Relaxed structures from a DFT study of the gas-phase oxidative addition Pt(CH3)2(CO) + SiH2Cl2 → Pt(SiH2Cl)(CH3)2Cl(CO)

They can include metastable forms and fragments. Learned potentials proposed many of the starting structures.

A free molecule (3 C, 2 Cl, 8 H, 1 O, 1 Pt and 1 Si atoms, singlet), relaxed in ωB97X-D3(BJ):
16
pbc="F F F"
Pt 0.344 -0.536 -0.616
C -0.728 -1.544 0.82
H -1.298 -0.927 1.532
H -0.079 -2.246 1.359
H -1.458 -2.123 0.227
C -1.215 0.816 -0.822
H -0.912 1.873 -0.867
H -1.668 0.55 -1.793
H -1.975 0.702 -0.038
C 1.441 0.387 -2.038
O 2.103 0.896 -2.795
Cl 1.838 -2.346 -0.733
Si 0.715 0.777 1.199
H -0.489 1.326 1.848
H 1.545 0.006 2.144
Cl 1.835 2.389 0.572

The reactants' complex (3 C, 2 Cl, 8 H, 1 O, 1 Pt and 1 Si atoms, singlet), relaxed in ωB97X-D3(BJ):
16
pbc="F F F"
Pt -0.452 0.333 0.111
C 0.881 1.942 0.124
H 1.763 1.747 -0.5
H 1.216 2.229 1.132
H 0.342 2.805 -0.308
C 0.403 -0.16 -1.714
H -0.01 -1.064 -2.187
H 0.219 0.688 -2.393
H 1.491 -0.285 -1.615
C -1.185 0.912 1.845
O -1.579 1.239 2.853
Cl -1.616 -2.534 2.06
Si -0.499 -1.958 0.436
H -1.676 -0.75 -0.156
H -0.758 -2.893 -0.668
Cl 1.459 -2.251 0.979
